DFT results

Calculations on Sr$_2$Ti$_2$As$_2$OF$_2$ (I4/mmm) with SevenNet-0 (machine-learned potential) yield a ΔE$_f$ of -2.40 eV/atom.